DFT results

r2SCAN meta-GGA run on ZrO2 (P42/nmc), Be on Zr's site (remark: this charge state isn't settled) finished: beryllium Bader net charge at a total defect charge of +4 = 1.76 e, beryllium Bader net charge at a total defect charge of +3 = 1.76 e, beryllium Bader net charge at a total defect charge of -2 = 1.77 e